Compound & Case & Functional & Remark & Length of the new Al-N bond in the product [Å] \\
\hline
β-Si3N4(0001) with 6.0 NH2 and 6.0 NH per nm² & reaction Al-N-H* + AlMe3 → Al-N-AlMe2* + CH4 (next cycle's ligand exchange; following N-H* + AlMe3 → N-AlMe2* + CH4 and then N-AlMe2* + NH3 → N-AlMe(NH2)* + CH4 and then N-AlMe(NH2)* + NH3 → N-Al(NH2)2* + CH4; the grafted Al is bonded to one N and two NH2 of the surface), 1.50 nm² cell & r2SCAN+rVV10 & other bonds change too & 1.95 \\
otherwise clean AlN(10-10) & reaction Al(CH3)3(g) + NH2* → NH(Al(CH3)2)* + CH4(g) (exchange with a surface group; the two bonds swap partners) at a surface Al atom, a neighbouring N bears H, 1.23 nm² cell & r2SCAN+rVV10 & - & 1.97 \\